First-principles data

OFR2 gives Zn2Be [P4/mmm, tetragonal] a mean atomic volume of 13.4 A^3/atom.
r²SCAN predicts that AgInSnSe2S2 [Imma] has a mean atomic volume of 24.3 A^3/atom.
r²SCAN gives InGa5O6H6F12 [P-3, trigonal] a mean atomic volume of 10.3 A^3/atom.
r²SCAN+U gives CoVO4 [C2/m] a mean atomic volume of 10.6 A^3/atom.